Calculated properties

- LiCd2InSe4 (space group Pmn2_1): r2SCAN total magnetic moment per atom 0.00 μB per atom
- ordered Hf0.5Ti0.5N (space group P4/mmm): r2SCAN r2SCAN electron-phonon resistivity at 300 K in the lowest-resistivity direction 20.17 micro-ohm cm
- Sm5Ir2Tl (space group I4/mcm), ISPIN = 1: r2SCAN ΔEf -0.68 eV per atom
- LiSc4Ni3 (space group I4/mmm): r²SCAN, from the Fermi surface mean plasma frequency 3.71 eV
- kappa-Ga2O3 (space group Pna2_1): r2SCAN high-frequency relative permittivity 3.88, min. optical phonon freq. (Γ point) 78 1/cm, ω_max(Γ) with LO–TO splitting 778 1/cm, average frequency of the IR-active modes 145 1/cm [experimental value: Ga2O3 (C2/m): electronic permittivity 3.61]
- SrAl4O7 (space group C2/c): r2SCAN total magnetic moment per atom 0.00 μB per atom
- 2H-CuScO2 (space group P63/mmc), (21-30) surface: r2SCAN surface energy σ 1.11 J/m^2
- SrTe3O8 (space group P4_2/m): evGW0 computed band gap 4.59 eV
- wolframite-type ScTaO4: first-order quasi-harmonic phonons in HSE06 (with r²SCAN's k-mesh correction) vibrationally corrected HSE06 volume V at T = 300 K 11.71 Å³/atom, fraction of the positive expansion contribution compensated by NTE modes (mode Grüneisen parameter γi < 0) at 300 K, calculated with HSE06 2 %
- NiCu2Zn (space group P4/mmm), (221) surface, no spin: r2SCAN WF 4.59 eV
- Sr2Rh2Al (space group C2/c), (110) surface: r2SCAN surface energy σ 0.88 J/m^2
- Ba3In (space group P6_3/m), (21-31) surface: r2SCAN WF 2.39 eV
- SrV2O6 (space group Pbcn): r2SCAN computed band gap 2.35 eV
- BiInO2 (space group P6_3/mmc): r²SCAN+rVV10 bulk modulus K 130 GPa
- BaBiO(BO3) (space group Pnma): HSE06 total magnetic moment per atom 0.00 μB per atom
- NaTbSe2 (space group R-3m): r2SCAN r2SCAN electron-phonon coupling constant λ at a doping of 0.1 electrons per atom 0.29, logarithmic average phonon frequency ω_log at a doping of 0.1 electrons per atom in r2SCAN 11.9 meV, r2SCAN-based critical temperature for superconductivity in anisotropic theory under n-type doping of 0.1 electrons per atom 0.0 K, Tc at 0.1 e/atom electron doping (r2SCAN) 0.0 K
- Rh2SnAs (space group P-6m2): r²SCAN, from the Fermi surface mean plasma frequency 6.26 eV
- Ni5SnSe2 (space group I4/mmm): PBEsol bulk modulus K 52 GPa
- LiZn2GaS4 (space group I-42m), (102) surface: r2SCAN ionisation energy 6.21 eV
- HgP (space group R-3m): HSE06 computed direct band gap 0.94 eV
- Y4IrTe (space group Pnma), (102) surface: r2SCAN surface energy σ 0.79 J/m^2
- EuRhIn2 (space group Cmcm), (010) surface: r2SCAN WF 2.79 eV
- O3-NaScO2 (space group R-3m): r2SCAN mass density 3.56 g/cm³, formation energy with respect to competing phases -195 meV per atom, atomisation energy per atom 5.81 eV per atom
- Ho3Fe4Ge4 (space group Immm): r2SCAN planar-surface αs 49 %, light transmittance τv of a layer of thickness 200 nm under daylight illumination 0.00 %, plasmonic quality factor −ε1/ε2 at 555 nm 0.00, optical reflectance for 555 nm light 50 %
- CdTa2O6 (space group Pbcn): HSE06 atomic volume 12.2 Å³/atom
- Ru3Sn7 (space group Im-3m), (111) surface: r2SCAN surface energy σ 1.01 J/m^2
- K2PdC2 (space group P-3m1): an optimally tuned hybrid (PBE-based) tuned short-range Fock exchange fraction α 27.1 %, spread of the Wannier function used for tuning 1.46 Å²
- CdAl4Sb4S (space group I-4): r²SCAN+rVV10 elastic shear modulus 28 GPa, Young's modulus 72 GPa
- FeSi-type RuGe: a calculation of effective masses (r²SCAN on HSE06's structure, without spin-orbit coupling) splitting between the top two valence bands at the VBM 0.37 eV
- Ce2BiN (space group P4/nmm): r2SCAN atomic volume 26.3 Å³/atom
- Ba2Ge3O8 (space group C2/m): r²SCANh ΔEf -2.25 eV per atom
- La4BiSe3 (space group Pmmm): Eliashberg theory (on r²SCAN's linear response, with PBEsol's spin-orbit correction) r2SCAN λ⟨ω²⟩ with spin-orbit correction where applied 59 meV², logarithmic average phonon frequency ω_log 10.5 meV